First-principles data

| Formula | Symmetry | Method | Result |
|---|---|---|---|
| Cr15Ta16WO88 | R3m, #160 | HSE06 hybrid DFT | calculated band gap with SOC 3.10 eV |
| Hg16Be16Te31Se | C2, #5 | HSEsol | calculated band gap with SOC 1.51 eV; ρ 7.12 g cm⁻³; E_compound − E_competing phases 25 meV per atom |